amorphous SiO2 with 4.1 Si-CH3 per nm², C atom (in a molecule with no bond to the surface; bonded to 3 H and O; one of 3 alike) of intact adsorbed Si(nPr)(OMe)3, coverage 0.69 per nm² by r2SCAN ΔSCF on r2SCAN+rVV10 geometries (remark: its lab check passed, but had no case like this; one small patch, and a learned potential made the glass) => C 1s core-level binding energy (CLBE, from the surface's pre-adsorption vacuum level, aligned to one measured peak) 291.41 eV